DFT results

LaAg2Zn2 [I4/mmm] by HSE06 (remark: doubtful: it includes the strain energy of another functional's geometry) -> ΔEf -0.24 eV/atom